First-principles data

LaPt6Ga4 [P-6m2], neutral La-on-Ga antisite (9-fold site), 33-atom cell by DFT (PBEsol) -> density of states within about 0.4 eV of the Fermi level 0.379 states/eV per atom
Sc6O4N [C2, No. 5] by SevenNet-l3i5 (machine-learned potential) -> transverse speed of sound in a polycrystal 4.154 km/s, elastic Debye temperature 595.7 K
(100) HgGeSe surface [P2_1/m, No. 11], 3.9 Å film by HISS+SOC -> calculated band gap 1.6 eV
NbWMoS6 [P3m1, No. 156] by HSE06+D3(BJ) -> density of states within about 0.4 eV of the Fermi level 0.217 states/eV per atom
(100) Y4Ga2O surface [I4/mmm, No. 139], 11.2 Å film by BEEF-vdW (remark: doubtful: it includes the strain energy of another functional's geometry) -> surface energy 1.1 J/m²
(10-10) SrSiV2O8 surface [P-3, No. 147], 9.2 Å film by BEEF-vdW -> electron affinity 5.8 eV
Hg2ZnSeTe2 [Cm], (010) surface, 6.6 Å film by HSE03 -> ionization energy 5.5 eV
Sc2Cu5NiGe [Cm, No. 8] by DFT (r2SCAN) -> mean distance from Ni to its 9 nearest neighbours 2.513 Å, mean distance from Cu to its 9 nearest neighbours 2.575 Å
Si5CGe4 [Cm], Mn substituting for Si (site 4 of 5), 1 in 20 by HSEsol -> density of states within about 0.4 eV of the Fermi level 0.052 states/eV per atom, spin polarisation near the Fermi level 50.39 %, net spin moment of the cell 3.115 μB, largest spin moment on one atom 3.332 μB
Y2Pd2Ga [P4/mbm, No. 127] by PET-OMAD-S (machine-learned potential) -> shear modulus (Hill average) 34.34 GPa, Young's modulus (Hill average) 91.45 GPa, elastic constant C11 120.7 GPa, elastic constant C12 73.18 GPa, elastic constant C13 74.88 GPa, elastic constant C33 128.4 GPa
(111) K2VBr6 surface [Fm-3m, No. 225], 17.6 Å film by DFT-LDA -> density of states within about 0.2 eV of the Fermi level 0.740 states/eV per atom, spin polarisation near the Fermi level 100 %, largest spin moment on one atom 1.032 μB
RuNiAl12 [Amm2, No. 38], point defect V_{Al}⁰ (next to 9 Al, 1 Ni and 1 Ru), 28-atom cell by hybrid DFT (HSE06) (remark: doubtful: a label or description may not fit the structure that was computed) -> density of states within about 0.4 eV of the Fermi level 0.302 states/eV per atom
(11-20) ordered Cd0.6Hg0.4S0.4Te0.6 surface [R3m, No. 160], 6.6 Å film by DFT (r2SCAN) -> surface energy 0.2 J/m²
Hf2TaSe3Te3 [Cm, No. 8] by r2SCAN+D3(BJ) -> volume 27 Å³ per atom
Ta2NbWS8 [P3m1, No. 156], point defect V_{Nb}⁰, 48-atom cell, from the pure elements by r2SCAN+SOC (remark: doubtful: it includes the strain energy of another functional's geometry) -> formation energy 6.0 eV
(001) BaPdIn surface [C2/m, No. 12], 11.4 Å film by HISS (remark: doubtful: it includes the strain energy of another functional's geometry) -> surface energy 0.4 J/m²